Calculations on the (010) facet of orthorhombic MnFe₃Co₂ [Cmmm, No. 65] (film 11.9 angstroms in thickness) with PBEsol+DMFT yield a largest lasting moment of a d shell in the paramagnet of 3.143 μB and a largest instantaneous moment of a d shell of 3.407 μB.